When the gas-phase reaction GeMe3(NEtMe) → GeMe3(NHMe) + C2H4 is calculated with PBE0-D3(BJ), the absolute wavenumber of the transition state's imaginary normal mode is 996 1/cm, the C···H separation in the TS structure for the bond undergoing scission is 1.707 Å, the N···C separation in the TS structure for the bond undergoing scission is 1.552 Å and the length of the incipient N-H bond at the first-order saddle point is 1.146 Å. We ran PBE0-D3(BJ) on the gas-phase reaction Hf(NMe2)3(NiPr2) → Hf(NHiPr)(NMe2)3 + propene and found that its absolute wavenumber of the transition state's imaginary normal mode is 717 1/cm, its C···H separation in the TS structure for the bond undergoing scission is 1.739 Å, its N···C separation in the TS structure for the bond undergoing scission is 1.548 Å and its length of the incipient N-H bond at the first-order saddle point is 1.130 Å. When the gas-phase reaction ZnCl(OMe) → ZnHCl + HCHO is calculated with PBE0-D3(BJ), the absolute wavenumber of the transition state's imaginary normal mode is 510 1/cm, the C···H separation in the TS structure for the bond undergoing scission is 1.695 Å, the Zn···O separation in the TS structure for the bond undergoing scission is 2.035 Å and the length of the incipient Zn-H bond at the first-order saddle point is 1.624 Å. We ran PBE0-D3(BJ) on the gas-phase reaction Mo(OMe)6 + H2O → Mo(OH)(OMe)5 + MeOH and found that its absolute wavenumber of the transition state's imaginary normal mode is 635 1/cm, its O···H separation in the TS structure for the bond undergoing scission is 1.166 Å, its Mo···O separation in the TS structure for the bond undergoing scission is 2.221 Å, its length of the incipient O-H bond at the first-order saddle point is 1.201 Å and its length of the incipient Mo-O bond at the first-order saddle point is 2.242 Å. We ran PBE0-D3(BJ) on the gas-phase reaction SiMe(NMe2)3 + NH3 → SiMe(NH2)(NMe2)2 + HNMe2 and found that its absolute wavenumber of the transition state's imaginary normal mode is 893 1/cm, its N···H separation in the TS structure for the bond undergoing scission is 1.379 Å, its Si···N separation in the TS structure for the bond undergoing scission is 1.928 Å, its length of the incipient N-H bond at the first-order saddle point is 1.186 Å and its length of the incipient Si-N bond at the first-order saddle point is 2.073 Å. When the gas-phase reaction Ta(NEt)Et3 → Ta(NEt)HEt2 + C2H4 is calculated with ωB97M-V, the absolute wavenumber of the transition state's imaginary normal mode is 122 1/cm, the C···H separation in the TS structure for the bond undergoing scission is 1.920 Å, the Ta···C separation in the TS structure for the bond undergoing scission is 2.494 Å and the length of the incipient Ta-H bond at the first-order saddle point is 1.812 Å. When the gas-phase reaction Sn(tBu)(NMe2)3 + NH3 → Sn(NH2)(NMe2)3 + isobutane is calculated with PBE0-D3(BJ), the absolute wavenumber of the transition state's imaginary normal mode is 1378 1/cm, the N···H separation in the TS structure for the bond undergoing scission is 1.208 Å, the Sn···C separation in the TS structure for the bond undergoing scission is 2.836 Å, the length of the incipient C-H bond at the first-order saddle point is 1.527 Å and the length of the incipient Sn-N bond at the first-order saddle point is 2.192 Å. We ran PBE0-D3(BJ) on the gas-phase reaction SiMe3(OEt) + HF → SiMe3F + EtOH and found that its absolute wavenumber of the transition state's imaginary normal mode is 322 1/cm, its F···H separation in the TS structure for the bond undergoing scission is 1.353 Å, its Si···O separation in the TS structure for the bond undergoing scission is 1.863 Å, its length of the incipient O-H bond at the first-order saddle point is 1.047 Å and its length of the incipient Si-F bond at the first-order saddle point is 2.011 Å. When the gas-phase reaction Sb(OEt)3 + H2O → Sb(OH)(OEt)2 + EtOH is calculated with PBE0-D3(BJ), the absolute wavenumber of the transition state's imaginary normal mode is 373 1/cm, the O···H separation in the TS structure for the bond undergoing scission is 1.361 Å, the Sb···O separation in the TS structure for the bond undergoing scission is 2.187 Å, the length of the incipient O-H bond at the first-order saddle point is 1.084 Å and the length of the incipient Sb-O bond at the first-order saddle point is 2.284 Å. We ran PBE0-D3(BJ) on the gas-phase reaction SbH2Et → SbH + C2H6 and found that its absolute wavenumber of the transition state's imaginary normal mode is 1169 1/cm, its Sb···H separation in the TS structure for the bond undergoing scission is 1.762 Å, its Sb···C separation in the TS structure for the bond undergoing scission is 2.451 Å and its length of the incipient C-H bond at the first-order saddle point is 1.471 Å. We ran PBE0-D3(BJ) on the gas-phase reaction Sb(NEt2)3 → SbH(NEt2)2 + EtN=CHMe and found that its absolute wavenumber of the transition state's imaginary normal mode is 530 1/cm, its C···H separation in the TS structure for the bond undergoing scission is 1.933 Å, its Sb···N separation in the TS structure for the bond undergoing scission is 2.368 Å and its length of the incipient Sb-H bond at the first-order saddle point is 1.998 Å. We ran PBE0-D3(BJ) on the gas-phase reaction Al(NHtBu)3 → Al(NH2)(NHtBu)2 + Me2C=CH2 and found that its absolute wavenumber of the transition state's imaginary normal mode is 1099 1/cm, its C···H separation in the TS structure for the bond undergoing scission is 1.693 Å, its N···C separation in the TS structure for the bond undergoing scission is 1.575 Å and its length of the incipient N-H bond at the first-order saddle point is 1.143 Å.